Simulation summary

| Compound | Case | Functional | Remark | Result |
|---|---|---|---|---|
| CHCH(CH)O adsorbed on Ir(211) | - | rev-vdW-DF2 | - | sum of net atomic Bader charges over the adsorbate -0.73 e; adsorption-induced work function change at a coverage of one adsorbate per 1.09 nm² -0.20 eV; ω_max of the adsorbate (harmonic) 2961 cm-1 |
| atomic Ru adsorbed on Ru(0001) precovered with 9.8 CO per nm² | A = 1.02 nm² | rev-vdW-DF2 | - | sum of net atomic Bader charges over the adsorbate 0.79 e; ΔΦ (after minus before adsorption) -0.46 eV; ω_max of the adsorbate (harmonic) 231 cm-1 |
| H adatom on Ni/Si-terminated NiSi(111) at an initial Cl coverage of 3.5 nm⁻² | A = 1.16 nm² | rev-vdW-DF2 | the layer rearranges into a higher form than its reference, and a lower one may exist | sum of net atomic Bader charges over the adsorbate -0.61 e; ΔΦ (after minus before adsorption) -0.06 eV; ω_max of the adsorbate (harmonic) 2035 cm-1 |
| adsorbed CHC on Rh(111) | - | rev-vdW-DF2 | - | sum of net atomic Bader charges over the adsorbate -0.52 e; adsorption-induced work function change at a coverage of one adsorbate per 1.01 nm² -0.22 eV; ω_max of the adsorbate (harmonic) 3045 cm-1 |
| HF adsorbed on fluorinated hexagonal La2O3(0001), with 15.0 F per nm² | 0.83 intact molecules per nm² | r2SCAN+rVV10 | one of several forms of this termination; the surface is metastable, as it has a lower form | adsorbate charge state from Bader charge analysis (net charge, electron gain negative) -0.02 e; adsorption-induced vacuum level shift 0.12 eV |
| (benzene)(1,3-cyclohexadiene)ruthenium adsorbed on bare RuO2(110) | 0.85 intact molecules per nm² | r2SCAN+rVV10 | partly dissociated, with a bond stretched by over 18%; the slab's magnetism is unchecked; the slab's magnetism is probably much exaggerated; at best metastable, as a reacted form is lower in r2SCAN+rVV10 | adsorbate charge state from Bader charge analysis (net charge, electron gain negative) 0.76 e; change in surface work function due to the adsorbate -1.74 eV; absolute net spin population of the adsorbate from Hirshfeld analysis 0.60 μ_B |
| CH3OH adsorbed on Mo(110) precovered with 2.7 CH2CHCH2 per nm² | 1.12 nm² cell | rev-vdW-DF2 | - | sum of net atomic Bader charges over the adsorbate -0.05 e; ΔΦ (after minus before adsorption) -0.37 eV; ω_max of the adsorbate (harmonic) 3358 cm-1 |
| Mo(C₆H₆)₂ on β-Si₃N₄(0001) (6.0 F/nm², 6.0 NH/nm²) | 0.67 intact molecules per nm² | r2SCAN+rVV10 | - | adsorbate charge state from Bader charge analysis (net charge, electron gain negative) 0.04 e; adsorption-induced vacuum level shift -0.16 eV |